Calculated properties

We ran HSE06 on Au2B2Sr (Fddd) and found that its calculated bandgap energy is 0.00 eV.
We ran SOGGA on Br6Ta2Zn (C2/m) (on the lattice of Ta2CdBr6) and found that its density of states N(E) averaged over approximately E_F ± 0.2 eV is 0.299 states/eV per atom.
When Sn2S3Se (C2/m) (+1% biaxial strain in the (001) plane) is calculated with rev-vdW-DF2 (remark: doubtful), the directional harmonic mean hole mass ⟨1/m_h*⟩⁻¹ is 0.887 m0.
When MgS3Sr2 (P-3m1) is calculated with GGA-PBEsol, the E_form is -1.90 eV per atom.